Crystal	Symmetry	Functional	Near-Fermi-level density of states (DOS, window half-width ≈ 0.4 eV) [states/eV per atom]	Spin polarisation of the electronic states near the Fermi level [%]	Highest spin moment of any atom [μ_B]
Ba2Mn2Ni2Sb3As	C2	HSE06	0.210	81.87	4.285